Computed values

Formula & Space group & Theory & Remark & Highest zone-center phonon [cm⁻¹] \\
\hline
Y2In & P6_3/mmc & HSE06 hybrid DFT & without LO-TO splitting & 170 \\